DFT results

When CsLaPbF6 (P321) (P3 configuration, 40% heteroatomic pairs) is calculated with hybrid DFT (HSE06), the energy relative to the P3 order with 60% unlike pairs is 4.977 meV/atom.